r²SCAN gives half-Heusler MgAuSn (space group F-43m) a density ρ of 8.47 g cm⁻³, a formation energy ΔEcp relative to the most competing phases of -61 meV atom⁻¹, a cohesive energy (E_coh) of 3.25 eV/atom and a total density of states (TDOS) at EF of 0.33 per eV per atom. r²SCAN predicts that half-Heusler LuNiSb (space group F-43m) has a density ρ of 9.79 g cm⁻³, a formation energy ΔEcp relative to the most competing phases of -149 meV atom⁻¹ and a cohesive energy (E_coh) of 4.80 eV/atom. r2SCAN+U predicts that AlMoO4 (space group Cmmm) has a density ρ of 5.17 g cm⁻³. r²SCAN gives BeAl2SiP4 (space group I-42m) a density ρ of 2.40 g cm⁻³, a formation energy ΔEcp relative to the most competing phases of 30 meV atom⁻¹ and a cohesive energy (E_coh) of 4.23 eV/atom. r²SCAN gives Au2Cd3 (space group R-3m) a density ρ of 12.54 g cm⁻³, a formation energy ΔEcp relative to the most competing phases of 62 meV atom⁻¹, a cohesive energy (E_coh) of 2.17 eV/atom and a total density of states (TDOS) at EF of 0.23 per eV per atom. r2SCAN+rVV10 predicts that AgIn3Sb2Te2 (space group P-4m2) has a density ρ of 5.79 g cm⁻³, a formation energy ΔEcp relative to the most competing phases of 12 meV atom⁻¹ and a cohesive energy (E_coh) of 2.97 eV/atom. r²SCAN predicts that Sc3TiO6 (space group P2_1/m) has a density ρ of 4.32 g cm⁻³, a formation energy ΔEcp relative to the most competing phases of 115 meV atom⁻¹ and a cohesive energy (E_coh) of 6.95 eV/atom. r2SCAN+rVV10 gives ordered Zr0.25Ti0.75N (space group Pm-3m) a density ρ of 5.93 g cm⁻³, a formation energy ΔEcp relative to the most competing phases of 75 meV atom⁻¹, a cohesive energy (E_coh) of 6.94 eV/atom and a total density of states (TDOS) at EF of 0.41 per eV per atom.